DFT results

aqueous cleavage of the Si-Br bond of Si(SiH3)3-Br (a cluster model of silicon after a halogen's etch) by water (helped by F⁻), 3 further explicit waters, etchant at 1 mol/L, associative path; PBE0-D3(BJ)/SMD//B3LYP-D4 (remark: this method missed its lab check; rough, as its top isn't a saddle); ΔG‡(25 °C, largest rise from reactants or any earlier minimum): 32.9 kJ mol⁻¹; log₁₀(k_TST/s⁻¹) per bond (25 °C, [etchant] = 1 M): 7.0
aqueous cleavage of the Ge-N bond of Ge(OH)3-NHGeH3 (a cluster model of germanium oxynitride) by HF with H3O⁺, 3 further explicit waters, etchant at 1 mol/L, its parts already together, associative path; LC-ωPBE-D3(BJ)/SMD//B3LYP-D4 (remark: this method missed its lab check); ΔG‡(25 °C, largest rise from reactants or any earlier minimum): 58.5 kJ mol⁻¹; log₁₀(k_TST/s⁻¹) per bond (25 °C, [preassociated etchant] = 1 M): 2.5
aqueous cleavage of the Si-O bond of Si(OSiH3)2(CH3)-OSiH3 (a cluster model of a low-k organosilicate) by H2O2 (keeping its O-O bond), 3 further explicit waters, etchant at 1 mol/L, associative path; LC-ωPBE-D3(BJ)/SMD//B3LYP-D4 (remark: this method missed its lab check); ΔG‡(25 °C, largest rise from reactants or any earlier minimum): 112.7 kJ mol⁻¹; log₁₀(k_TST/s⁻¹) per bond (25 °C, [etchant] = 1 M): -6.9
rupture of the Si–N linkage upon NH2O⁻ attack on Si(NH2)2(OH)–NHSiH3 (a molecular model of silicon nitride) in aqueous media, 3 further explicit waters, etchant at 1 mol/L, associative path; PBE0-D3(BJ)/SMD//B3LYP-D4 (remark: this method missed its lab check; ωB97M-V's Si-N barriers are far below those from measured etch rates); ΔG‡(25 °C, largest rise from reactants or any earlier minimum): 65.4 kJ mol⁻¹; log₁₀(k_TST/s⁻¹) per bond (25 °C, [etchant] = 1 M): 1.3